## Mn2CoSn in F-43m
LDA results
remark: doubtful
N(E) within ~0.2 eV of EF: 1.091 states/eV per atom
average Fermi velocity: 1.009 10⁵ m/s
spin polarization P close to the Fermi level: 85.77 %
maximum site-projected spin moment: 2.717 μB

## orthorhombic TaNiGe in Pnma, #62, (010) slab, thickness t = 3.7 Å
HSE results
N(E) within ~0.2 eV of EF: 0.339 states/eV per atom

## trigonal Pt3GeBi5 in P31m, #157, (10-10) slab, thickness t = 17.1 Å
HSE results
remark: doubtful
N(E) within ~0.2 eV of EF: 0.309 states/eV per atom

## tetragonal Y2CoAg in P4/mmm, #123, (110) slab, thickness t = 9.5 Å
r²SCAN results
remark: doubtful
N(E) within ~0.2 eV of EF: 0.704 states/eV per atom

## orthorhombic WRh3 in Pmmn, #59, (001) slab, thickness t = 9.5 Å
rev-vdW-DF2 results
N(E) within ~0.2 eV of EF: 1.095 states/eV per atom

## SbSe2 in R-3m, sheet, 1 layer
rVV10 results
N(E) within ~0.2 eV of EF: 0.714 states/eV per atom

## Mg6La2Ge3, (10-10)-oriented slab, thickness: approx. 7 Å, indexing: ordered cell, substitution: Sn for outermost Ge
r²SCAN results
N(E) within ~0.2 eV of EF: 0.485 states/eV per atom

## trigonal Nb2W3Mo4 in P-3m1, #164, (11-20) slab, thickness t = 6.7 Å
HSEsol results
N(E) within ~0.2 eV of EF: 0.696 states/eV per atom

## LaY3In2 in Pmc21, (110) surface, 4.7 Å film
HSE results
N(E) within ~0.2 eV of EF: 0.790 states/eV per atom

## tetragonal V8Au in I4/mmm, #139, (100) slab, thickness t = 17.7 Å
HISS results
remark: doubtful: a missing or small moment may come from starting with too little spin, or none
N(E) within ~0.2 eV of EF: 0.715 states/eV per atom

## C1b MnRhSb, (110) slab, thickness t = 4.2 Å
vdW-DF2 results
N(E) within ~0.2 eV of EF: 0.752 states/eV per atom
spin polarization P close to the Fermi level: -38.65 %
maximum site-projected spin moment: 3.755 μB

## rhombohedral Ti2Pt3Cu3 in R32, #155, (10-10) slab, thickness t = 6.1 Å
HSE results
N(E) within ~0.2 eV of EF: 0.459 states/eV per atom